DFT results

Crystal & Symmetry & Functional & Remark & Result \\
\hline
orthorhombic MoW$_3$Au$_8$ & Imm2, #44 & MACE-MPA-0 (machine-learned potential) & - & highest zone-centre vibration of the computed cell 164.5 cm⁻¹; energy of mixing from MoAu2 and WAu2 in the Cmcm structure -3.747 meV/atom \\
orthorhombic BaSr$_2$LaRuZnO$_8$ & Amm2, #38 & SevenNet-0 (machine-learned potential) & - & highest zone-centre vibration of the computed cell 674.6 cm⁻¹ \\
tetragonal Mg$_2$Pt$_5$AsP & P4mm, #99 & PET-OMat-S (machine-learned potential) & - & highest zone-centre vibration of the computed cell 407.8 cm⁻¹ \\
Li12Bi3Sb & Imm2 & SevenNet-l3i5 (machine-learned potential) & - & highest zone-centre vibration of the computed cell 402.4 cm⁻¹; energy of mixing from Li3Bi and Li3Sb in the P63/mmc structure 0.588 meV/atom \\
orthorhombic Sc$_2$Zr$_2$Ti$_3$MnP$_4$ & Cmm2, #35 & SevenNet-l3i5 (machine-learned potential) & - & highest zone-centre vibration of the computed cell 396.8 cm⁻¹; energy of mixing from Sc2Zr3Ti3P4 and Sc2Ti3Mn3P4 in the Pmm2 structure 6.610 meV/atom \\
orthorhombic Fe$_5$Ag$_4$Ni & Pmmm, #47 & PET-OMat-S (machine-learned potential) & - & highest zone-centre vibration of the computed cell 243.4 cm⁻¹ \\
orthorhombic LiCuZnHfS$_4$ & P222, #16 & vdW-DF3-opt2 & - & highest zone-centre vibration of the computed cell 398.8 cm⁻¹; energy of mixing from Cu2ZnHfS4 and Li2ZnHfS4 in the P-42m structure 4.406 meV/atom \\
monoclinic TaNb$_2$Mo$_7$W & Cm, #8 & MACE-MPA-0 (machine-learned potential) & - & highest zone-centre vibration of the computed cell 255.9 cm⁻¹; energy of mixing from TaNb2W8 and TaNb2Mo8 in the C2/m structure -1.442 meV/atom \\
orthorhombic YSc$_3$Ge$_8$ & C222, #21 & MACE-MPA-0 (machine-learned potential) & - & highest zone-centre vibration of the computed cell 231.6 cm⁻¹ \\
tetragonal TlGa$_3$S$_4$ & I422, #97 & MACE-MPA-0 (machine-learned potential) & - & highest zone-centre vibration of the computed cell 348.6 cm⁻¹ \\
rhombohedral MgZn$_3$Pt$_6$Si$_2$ & R3m, #160 & r2SCAN & - & highest zone-centre vibration of the computed cell 502.9 cm⁻¹ \\
orthorhombic Ba$_3$Sr$_3$Mg$_3$ZnHg$_2$N$_3$ & Pmmm, #47 & PET-OMat-S (machine-learned potential) & - & highest zone-centre vibration of the computed cell 527.7 cm⁻¹; energy of mixing from BaSrMgZnN and BaSrMgHgN in the Pmmm structure 0.423 meV/atom \\
Hf6VSb2 & P-62m & r2SCAN & - & highest zone-centre vibration of the computed cell 297.2 cm⁻¹ \\
YLu7N4Bi4 & I-42m & MACE-MPA-0 (machine-learned potential) & - & highest zone-centre vibration of the computed cell 529.5 cm⁻¹; energy of mixing from Y2NBi and Lu2NBi in the P4/nmm structure 9.729 meV/atom \\
trigonal PdPtNiTe$_6$ & P312, #149 & SevenNet-0 (machine-learned potential) & - & highest zone-centre vibration of the computed cell 169.7 cm⁻¹; energy of mixing from Pd2NiTe6 and Pt2NiTe6 in the P-31m structure 4.304 meV/atom \\
monoclinic Pb$_2$Sn$_2$MgCdSe$_6$ & C2, #5 & PET-OMat-S (machine-learned potential) & - & highest zone-centre vibration of the computed cell 182.1 cm⁻¹; energy of mixing from PbSnCdSe3 and PbSnMgSe3 in the Imm2 structure -1.168 meV/atom \\
tetragonal SnPb$_7$S$_2$Se$_4$Te$_2$ & I4/mmm, #139 & PBEsol & - & highest zone-centre vibration of the computed cell 196.4 cm⁻¹ \\
monoclinic Te$_3$SeO$_8$ & Pm, #6 & MACE-MPA-0+D3(BJ) (machine-learned potential) & doubtful: it relaxed to a cell whose proportions differ from the given one's by over 8% & highest zone-centre vibration of the computed cell 802.1 cm⁻¹; energy of mixing from SeO2 and TeO2 in the Pmc21 structure 5.117 meV/atom \\
orthorhombic Pb$_8$Sn$_2$SeS$_5$Te$_4$ & Amm2, #38 & MACE-MPA-0 (machine-learned potential) & - & highest zone-centre vibration of the computed cell 248.1 cm⁻¹ \\
orthorhombic Cs$_2$SnBr$_3$ClI$_2$ & Fmm2, #42 & PBEsol & - & highest zone-centre vibration of the computed cell 259.9 cm⁻¹; energy of mixing from Cs2SnBr4I2 and Cs2SnCl4I2 in the I4/mmm structure 1.463 meV/atom \\
orthorhombic Ti$_5$Ni$_3$Pd$_3$Al & Imm2, #44 & PET-OMat-S (machine-learned potential) & - & highest zone-centre vibration of the computed cell 322.2 cm⁻¹; energy of mixing from Ti5Ni6Al and Ti5Pd6Al in the Immm structure 27.32 meV/atom \\
WMoY$_{2}$As$_{6}$ & Pm, No. 6 & MACE-MPA-0 (machine-learned potential) & - & highest zone-centre vibration of the computed cell 239.9 cm⁻¹; energy of mixing from YWAs3 and YMoAs3 in the P21/m structure 1.410 meV/atom \\
orthorhombic Al$_2$BN$_3$ & Amm2, #38 & rVV10 & - & highest zone-centre vibration of the computed cell 1138 cm⁻¹ \\
Ge & I4/mmm & Tersoff (force field) & - & highest zone-centre vibration of the computed cell 364.1 cm⁻¹ \\
tetragonal Rb$_2$CuAuBr$_6$ & I4/mmm, #139 & PET-OMat-S (machine-learned potential) & - & highest zone-centre vibration of the computed cell 291.8 cm⁻¹ \\
orthorhombic Ti$_4$Pd$_3$Pt & Fmm2, #42 & PET-OMAD-S (machine-learned potential) & - & highest zone-centre vibration of the computed cell 262.2 cm⁻¹; energy of mixing from TiPt and TiPd in the Pmma structure -6.041 meV/atom \\
NaLiCO3 & P63/mmc & PBEsol & - & highest zone-centre vibration of the computed cell 1460 cm⁻¹ \\
tetragonal Ca$_2$Au$_{10}$AlGa & P$\bar{4}$m2, #115 & PET-OMAD-S (machine-learned potential) & - & highest zone-centre vibration of the computed cell 264.7 cm⁻¹; energy of mixing from CaAu5Ga and CaAu5Al in the I-4m2 structure -0.882 meV/atom \\
monoclinic Mg$_2$Sn$_3$GeO$_6$ & Cm, #8 & SevenNet-l3i5 (machine-learned potential) & - & highest zone-centre vibration of the computed cell 540.5 cm⁻¹ \\
PbSnSTe & Pmm2 & PET-OMAD-S (machine-learned potential) & - & highest zone-centre vibration of the computed cell 187.8 cm⁻¹ \\
Co11PbSi4 & Pm-3m & PBEsol & - & highest zone-centre vibration of the computed cell 365.2 cm⁻¹ \\
orthorhombic Mo$_3$W$_3$Al$_8$ & Amm2, #38 & PET-MAD-S 1.6 (machine-learned potential) & - & highest zone-centre vibration of the computed cell 349.8 cm⁻¹ \\